First-principles data

- amorphous In-Ga oxide (In:Ga = 1:5), Ga atom (bonded to 5 O at 1.84 to 2.07 Å), defect-free, quenched sample 6: r²SCAN with semicore states (remark: such values missed their lab check; a learned potential made the glass) ⁷¹Ga QCC (C_Q) -15.6 MHz